## MnFe2Pt3 (P2/m)
PET-OMat-S (machine-learned potential) results
remark: not the ground state
bulk modulus K: 178 GPa

## orthorhombic ordered Ca4NBiTe0.5Se0.5 (Amm2)
DFT (PBEsol) results
bulk modulus K: 48 GPa

## orthorhombic BeCdZn2Se4 (Pmm2)
DFT (PBEsol) results
bulk modulus K: 64 GPa

## tetragonal BaScAu2 (P4/mmm)
HSE06 hybrid DFT results
bulk modulus K: 58 GPa